Calculated properties

compound & system & functional & remark & segregation energy relative to a substitutional site in bulk Al$_3$Sc (negative = favorable segregation) [eV] \\
\hline
W substituting for Al at the Σ3 (112)[1-10] symmetric tilt grain boundary in L12 Al3Sc & substituting on the most compressed Al site, one solute atom per 1.64 nm² & r²SCAN & not checked against measurements & -0.07 \\